Calculated properties

Compound, Symmetry, System, Functional, Result, expt.
ZrNbN2, P4/mmm, +2% uniaxial strain along [001], PBEsol, mean lateral strain ε_lat -0.292 %, -
Si4 Ti1 W1 Zr2, Pmm2, -, PET-OMat-S (machine-learned potential), lowest zone-center optical phonon frequency (negative if imaginary) 70.76 cm⁻¹, -
Ga4 In1 N5, R3m, -, SevenNet-0 (machine-learned potential), compression modulus 164 GPa, -
3C-SiC, F-43m, -, GW (G₀W₀@PBE), calculated direct band gap 5.593 eV, "smallest direct gap = 6.0 eV (cubic, 300 K)"